Simulation summary

a shorted capacitor of polar (Pca21) Hf0.5Zr0.5O2 (001) between W(110) electrodes (8 cation planes thick, ordered alloy, bcc W strained to fit the film, abrupt single-domain model, polarization counted from cubic fluorite, with 1/2 O removed and 1/2 N added for each outermost cation at its top interface, polarized away from the top interface, at the interface that the polarization points away from) was studied in r2SCAN+rVV10 (remark: not checked against measurements), where its areal density of contacts from the film's N to the electrode's W equals 11.4 per nm², its shortest length of contacts from the film's N to the electrode's W equals 2.06 Å, its mean length of contacts from the film's N to the electrode's W equals 2.15 Å, its areal density of contacts from the film's O to the electrode's W equals 10.1 per nm², its shortest length of contacts from the film's O to the electrode's W equals 2.07 Å and its mean length of contacts from the film's O to the electrode's W equals 2.14 Å.